DFT results

formula & space group & case & theory & remark & result \\
\hline
WIr2Co & #38 & - & MACE-MPA-0 (machine-learned potential) & - & cell volume per atom 13.8 Å³/atom \\
Ca6Mg2CN & #123 & P = 0.5 GPa & DFT (LDA) & - & electronic density of states near the Fermi level (within about 0.2 eV) 0.898 states/eV per atom \\
Sc2LiAgTe4 & #46 & - & r2SCANh & - & calculated smallest valence-to-conduction band gap at the same k-point 1.167 eV \\
Fe2Ni9Si & #123 & - & optB88-vdW & - & net spin moment 0.80 μB/atom \\
PbSiGe2 & #25 & biaxially strained by +0.75% in the (001) plane & DFT (r2SCAN) & - & a 4.202 Å; b-axis lattice constant 4.205 Å; cell length c 11.95 Å; volumetric mass density 5.987 g cm⁻³; mean nearest-neighbour (NN) spacing 2.524 Å; minimum first-shell coordination distance d_min of Si 2.466 Å \\
Mn2PdFe9 & P4/mmm & - & DFT (r2SCAN) & doubtful: it includes the strain energy of another functional's geometry & ΔH_f 0.15 eV per atom \\
UCo5Si3 & #123 & - & DFT-PBEsol & - & cell volume per atom 12.4 Å³/atom \\
Ge3Si2C3 & #187 & - & DFT (r2SCAN) & - & calculated E_g 0.30 eV \\
Pt4NiGa & #65 & ferromagnetic (110) planes stacked antiferromagnetically & DFT-PBEsol & - & cell volume per atom 14.0 Å³/atom \\
La2Pd4Al3Si & #115 & biaxially strained by +0.8% in the (100) plane & rMS-RPBEl & - & calculated E_g 0.00 eV \\
Ba6Ni5O15 & #155 & P = 3 GPa & DFT (r2SCAN) & - & ΔV/V_0 -2.594 % \\
Cd4OS3 & #31 & uniaxial strain ε = -3% along [100] & DFT-PBEsol & - & directional harmonic mean hole mass ⟨1/m_h*⟩⁻¹ 0.241 m0; E_strain 3.208 meV atom⁻¹; uniaxial tensile stress (negative in compression) -1.494 GPa \\
Al4S4TeSe & Cm & - & SCAN+rVV10 & doubtful: it includes the strain energy of another functional's geometry & ΔH_f -1.05 eV per atom \\
LaTlS2 & R-3m & on the lattice of LaTlSe2 & HSE06@PBE & - & calculated E_g 2.99 eV \\
Fe2Pd6Au & #69 & spin-paired calculation & DFT-PBEsol & - & calculated E_g 0.00 eV \\
ScAuGa & #187 & - & RPA@r2SCAN & - & ΔH_f -0.73 eV per atom \\
MgCd3Zn2Te6 & #156 & - & DFT-PBEsol & - & lowest zone-centre optic mode frequency (negative when imaginary) 17.95 cm⁻¹ \\
NbAgGe2 & #129 & - & hybrid DFT (HSE06) & - & B_0 139 GPa \\
ScPtCuAl & #216 & - & DFT-PBEsol & - & ΔH_f -0.81 eV per atom \\
C20H10N2 & P-1 & - & DFT (LDA) & - & directional harmonic mean hole mass ⟨1/m_h*⟩⁻¹ 3.036 m0 \\
Hf4CO & #65 & - & DFT-PBEsol & - & ΔH_f -1.25 eV per atom \\
In4GaScP6 & #25 & - & DFT (r2SCAN) & - & effective mass of electrons 0.19 m0 \\
CrPt7 & I4/mmm & -3% uniaxial strain along [001] & DFT-PBEsol & - & electronic density of states near the Fermi level (within about 0.2 eV) 1.302 states/eV per atom; spin polarization P close to the Fermi level 37.27 %; maximum spin magnetic moment on a single atom 2.380 Bohr magnetons; uniaxial tensile stress (negative in compression) -6.250 GPa \\
Zr4AuHgC2 & #187 & - & MS-B86bl & - & calculated E_g 0.00 eV \\
Pb2TaO4 & I4/mmm & - & TM & - & ΔH_f -1.85 eV per atom \\
FeCo2Ni2Pt & Cm & - & DFT (r2SCAN) & - & cell volume per atom 11.8 Å³/atom \\
CdZn5SSe5 & #156 & uniaxial strain ε = -1.6% along [11-20] & GLLB-SC & - & calculated E_g 2.11 eV \\
Ti2Mo5 & #139 & - & DFT-PBEsol & - & single-crystal elastic constant C33 350.4 GPa; single-crystal elastic constant C44 74.25 GPa; VRH Poisson's ratio 0.319; speed of sound (longitudinal, polycrystalline) 6.189 km/s; speed of sound (shear waves, polycrystal) 3.189 km/s; elastic Debye temperature θ_D 428.6 K \\
LuAgTeSe & #10 & - & DFT (r2SCAN) & - & ΔH_f -1.16 eV per atom \\
orthorhombic perovskite CaZrO3 & - & uniaxial strain ε = -0.8% along [010] & rigid-ion Morse (force field) & - & E_strain 0.835 meV atom⁻¹; uniaxial tensile stress (negative in compression) -2.607 GPa \\
C16H4F6P2Se2 & #2 & - & HSE06+D3(BJ) & - & calculated E_g 2.01 eV \\
Xe & #69 & - & rVV10 & - & median optical transition energy E_med 9.488 eV; energy relative to bcc 23.06 meV atom⁻¹ \\